When Ag2Zn3O4 [Pmmm, No. 47] is calculated with r2SCAN meta-GGA, the net magnetic moment μ is 0.0 μ_B/atom.
When SrCaMoTe4 [Cmme] is calculated with r2SCAN meta-GGA, the net magnetic moment μ is 0.0 μ_B/atom.
When NaBaV2O5 [P4/mmm, No. 123] is calculated with r2SCAN meta-GGA, the net magnetic moment μ is 0.0 μ_B/atom.
We ran r2SCAN+rVV10 on Sn2SiO6 [P4_222, No. 93] and found that its net magnetic moment μ is 0.0 μ_B/atom.